DFT results

## Co(Me-amd)2 adsorbed on Si-terminated CoSi2(111) precovered with 2.7 N(CH3)2 per nm², 1.49 nm² cell, Me-amd: N,N'-dimethylacetamidinate
rev-vdW-DF2 results
remark: an adsorbed state may be short-lived
shortest bond from adsorbate Co to surface Si: 2.20 Å
shortest bond from adsorbate Co to surface Co: 2.59 Å
shortest bond from adsorbate N to surface Co: 2.04 Å
shortest bond from adsorbate N to surface Si: 1.87 Å
longest C-N bond length within the adsorbate: 1.47 Å
longest C-C bond length within the adsorbate: 1.51 Å